First-principles data

Crystal & System & Method & Remark & Quadrupole coupling C_Q of ¹⁷O [MHz] \\
\hline
amorphous InGaZnO4 of low density (5.53 g/cm³) & O atom (bonded to 1 In and 2 Ga; 2.62 Å from the defect) at an O vacancy (charge 0; the missing O was bonded to 1 In, 2 Ga and 1 Zn; nearest metals Zn at 1.5 Å, Ga at 1.7 Å, Ga at 2.3 Å, In at 2.4 Å and Ga at 3.7 Å) & LAK on r2SCAN geometries & such values missed their lab check; a learned potential made the glass & 5.75 \\